Formula, Method, Remark, Result, experiment
monoclinic SrNb2O6(010) covered by orthorhombic KNbO3(010), r2SCAN+rVV10 with HSE06 band edges, -, VBM of KNbO3 relative to SrNb2O6 0.317 eV; CBM of KNbO3 relative to SrNb2O6 -0.902 eV, -
F-43m InP(110) on F-43m ZnTe(110), r2SCAN+rVV10 with HSE06 band edges, -, VBM of InP relative to ZnTe -0.378 eV; CBM of InP relative to ZnTe -1.03 eV, -
monoclinic PbTi3O7(100) covered by rhombohedral LaAlO3(10-14), r2SCAN+rVV10 with HSE06 band edges, -, VBM of LaAlO3 relative to PbTi3O7 -0.709 eV; CBM of LaAlO3 relative to PbTi3O7 1.25 eV, -
"F-43m CuCl(110) on Fd-3m Si(100), fit 3", r2SCAN+rVV10 with HSE06 band edges, -, VBM of CuCl relative to Si -0.591 eV; CBM of CuCl relative to Si 0.657 eV, -
Pnma NaMgF3(001) on P3221 SiO2(10-10), r2SCAN+rVV10 with HSE06 band edges, -, VBM of NaMgF3 relative to SiO2 -1.26 eV; CBM of NaMgF3 relative to SiO2 0.481 eV, -
pyrochlore Gd2Ti2O7(100) covered by tetragonal CaMoO4(001), r2SCAN+rVV10 with HSE06 band edges, 4f levels left out, VBM of CaMoO4 relative to Gd2Ti2O7 0.429 eV; CBM of CaMoO4 relative to Gd2Ti2O7 0.757 eV, -
F-43m ZnTe(110) on R-3m RbNdSe2(10-14), r2SCAN+rVV10 with HSE06 band edges, 4f levels left out, VBM of ZnTe relative to RbNdSe2 0.667 eV; CBM of ZnTe relative to RbNdSe2 0.192 eV, -
hexagonal MoS2(0001) covered by trigonal MgO2H2(0001), r2SCAN+rVV10 with HSE06 band edges, -, VBM of MgO2H2 relative to MoS2 -0.272 eV; CBM of MgO2H2 relative to MoS2 4.83 eV, -
4H SiC(11-20) covered by cubic BeSe(100), r2SCAN+rVV10 with HSE06 band edges, -, VBM of BeSe relative to SiC -0.311 eV; CBM of BeSe relative to SiC -0.117 eV, -
Fm-3m CdF2(111) on C2/c Bi2Ti4O11(20-1), r2SCAN+rVV10 with HSE06 band edges, -, VBM of CdF2 relative to Bi2Ti4O11 -2.53 eV; CBM of CdF2 relative to Bi2Ti4O11 -0.859 eV, -
orthorhombic InOF(011) covered by tetragonal ZrO2(101), r2SCAN+rVV10 with HSE06 band edges, -, VBM of ZrO2 relative to InOF 0.390 eV; CBM of ZrO2 relative to InOF 2.94 eV, -
Cm ScAl3N4(010) [wurtzite (11-20)] on 4H SiC(11-20), r2SCAN+rVV10 with HSE06 band edges, -, VBM of ScAl3N4 relative to SiC -1.91 eV; CBM of ScAl3N4 relative to SiC -0.0120 eV, -
4H SiC(10-10) covered by tetragonal LuVO4(110), r2SCAN+rVV10 with HSE06 band edges, -, VBM of LuVO4 relative to SiC -2.74 eV; CBM of LuVO4 relative to SiC -1.46 eV, -
rhombohedral KLaO2(0001) covered by cubic KCl(100), r2SCAN+rVV10 with HSE06 band edges, -, VBM of KCl relative to KLaO2 -3.12 eV; CBM of KCl relative to KLaO2 -1.65 eV, -
cubic PbTe(100) covered by PuBr3-type DyCl3(021), r2SCAN+rVV10 with HSE06 band edges, 4f levels left out, VBM of DyCl3 relative to PbTe -3.87 eV; CBM of DyCl3 relative to PbTe 0.533 eV, -
rhombohedral Ga2O3(01-12) covered by hexagonal GaN(11-20), r2SCAN+rVV10 with HSE06 band edges, -, VBM of GaN relative to Ga2O3 1.57 eV; CBM of GaN relative to Ga2O3 0.135 eV, "the interface of GaN with Ga2O3: valence band offset 0.9 eV (GaN's edge is the higher, anodic oxidation, P-F plot), conduction band offset 0.1 eV (Ga2O3's edge is the higher, polycrystalline Ga2O3, by oxidation, XPS Kraut method)"